Calculated properties

crystal; symmetry; system; measured; theory; result
MnO2; I4/m; double counting: following, kelvin: 600; MnO2 (α, I4/m): band gap 1.3 eV; PBEsol+DMFT at 600 K, paramagnetic; "DMFT gap in the paramagnetic phase 1.9 eV; maximum persistent local magnetic moment along one axis in the paramagnetic state (DMFT) 2.9 μB; largest unscreened (instantaneous) local moment along one axis within DMFT 3.13 μB"
Ni2Ga3; No. 164; double counting: fixed, kelvin: 600; -; PBEsol+DMFT at 600 K with a fixed double counting, paramagnetic; "DMFT gap in the paramagnetic phase 0.0 eV; DMFT mass enhancement 1/Z 1.2; γ per formula unit (DMFT) 3.9 mJ/(mol K²); maximum persistent local magnetic moment along one axis in the paramagnetic state (DMFT) 0.0 μB; largest unscreened (instantaneous) local moment along one axis within DMFT 0.97 μB"
Ti5V2Re; No. 139; double counting: fixed, kelvin: 600; -; PBEsol+DMFT at 600 K with a fixed double counting, paramagnetic; "DMFT gap in the paramagnetic phase 0.0 eV; DMFT mass enhancement 1/Z 1.7; γ per formula unit (DMFT) 65.2 mJ/(mol K²); maximum persistent local magnetic moment along one axis in the paramagnetic state (DMFT) 1.3 μB; largest unscreened (instantaneous) local moment along one axis within DMFT 2.29 μB"
LiCoF4; No. 14; double counting: following, kelvin: 600; -; PBEsol+DMFT at 600 K, paramagnetic; "DMFT gap in the paramagnetic phase 4.5 eV; maximum persistent local magnetic moment along one axis in the paramagnetic state (DMFT) 3.8 μB; largest unscreened (instantaneous) local moment along one axis within DMFT 3.83 μB"
Fe2VGa; Fm-3m; double counting: fixed, kelvin: 600; -; PBEsol+DMFT at 600 K with a fixed double counting, paramagnetic; "DMFT gap in the paramagnetic phase 0.0 eV; DMFT mass enhancement 1/Z 1.5; γ per formula unit (DMFT) 1.5 mJ/(mol K²); maximum persistent local magnetic moment along one axis in the paramagnetic state (DMFT) 0.2 μB; largest unscreened (instantaneous) local moment along one axis within DMFT 1.76 μB"
Fe3Co4Ge; No. 229; double counting: fixed, kelvin: 600; -; PBEsol+DMFT at 600 K with a fixed double counting, paramagnetic; "DMFT gap in the paramagnetic phase 0.0 eV; maximum persistent local magnetic moment along one axis in the paramagnetic state (DMFT) 2.5 μB; largest unscreened (instantaneous) local moment along one axis within DMFT 2.73 μB"
MnIrAs; No. 62; double counting: fixed, kelvin: 600; -; PBEsol+DMFT at 600 K with a fixed double counting, paramagnetic; "DMFT gap in the paramagnetic phase 0.0 eV; maximum persistent local magnetic moment along one axis in the paramagnetic state (DMFT) 3.7 μB; largest unscreened (instantaneous) local moment along one axis within DMFT 3.78 μB"
Ni2CoSe3; No. 193; double counting: fixed, kelvin: 600; -; PBEsol+DMFT at 600 K with a fixed double counting, paramagnetic; "DMFT gap in the paramagnetic phase 0.0 eV; DMFT mass enhancement 1/Z 2.0; γ per formula unit (DMFT) 25.5 mJ/(mol K²); maximum persistent local magnetic moment along one axis in the paramagnetic state (DMFT) 0.7 μB; largest unscreened (instantaneous) local moment along one axis within DMFT 1.57 μB"